Calculated properties

According to PBEsol on HSE06 geometries, a nearest-neighbor C_Si–O_i pair in α-quartz silicon dioxide [P3221, #154] (charge +1, spin 1/2, about C1 symmetry, nucleus: Si with 4 O at 1.60 to 1.61 Å, 3.51 Å from the atom with the most spin) (remark: the isotropic part lacks core polarization) has an isotropic ²⁹Si hyperfine parameter A_iso of 0.39 MHz and an anisotropic ²⁹Si hyperfine constant b (A∥ = a + 2b) of -0.31 MHz.